The (01$\bar{1}$20) surface plane of CdGa$_4$Sb$_4$Se (R3m) (outermost layer Se, subsurface CdGa$_4$Sb$_4$, from the bulk band edges) was studied in HSE06 hybrid DFT, where its ionization potential equals 4.84 eV.

Within r2SCAN meta-GGA, the (011) surface plane of TlNO$_3$-III (outermost layer O, subsurface N and O) is found to have a scalar surface stress ½ Tr f (positive if tensile) of 0.1 N/m.

Within r²SCAN with HSE06 band edges, C on O's site in Sr2Ge3O8 (C2/m) (site 4i at 0.09 0 0.4) is found to have a (4+/2+) CTL above the VBM of 2.65 eV, a (4+/2+) CTL below the CBM of 2.02 eV, a (2+/+) CTL above the VBM of 2.70 eV, a (2+/+) CTL below the CBM of 1.96 eV, a (−/2−) CTL above the VBM of 3.90 eV and a (−/2−) CTL below the CBM of 0.77 eV.

Pt migration by the interstitial mechanism in InGaAs2 (P-4m2) (ordered zinc-blende, charge +1, unpaired electrons: 1) was studied in HSE06 hybrid DFT (remark: The search reached its limit of time before it had tried every likely hop, so a lower path is likelier than usual), where its E$_m$ (along [1 $\bar{1}$ 0] and possibly other directions) equals 0.71 eV.

Within r²SCAN+rVV10, the (100) surface plane of Ba$_3$Ag$_4$Bi$_4$ (Immm) (outermost layer Ba$_3$Ag$_4$Bi$_4$, subsurface Ba$_3$Ag$_4$Bi$_4$) is found to have a surface energy per unit area of 0.84 J m⁻².

Within r2SCAN meta-GGA, the (001) surface of Gd5In3O (I4/mcm) (ending in half a plane of Gd over InO and, on the other side, ending in half a plane of Gd over GdIn2) is found to have an average surface formation energy of 1.26 J m⁻² and a directionally averaged mean tensile surface stress f of 0.2 N/m.

Within HSE06 hybrid DFT, the (010) surface plane of ScAlTe$_3$ (Ama2) (outermost layer Te, subsurface Te and Al, from the bulk band edges) is found to have an ionization potential of 5.56 eV.

Within r2SCAN meta-GGA, a configurationally random alloy of (Bi$_x$Sb$_{1-x}$)$_2$MgO$_6$ (x = 0.25) (P4$_2$/mnm) is found to have a formation energy from the elements of -1.81 eV/atom.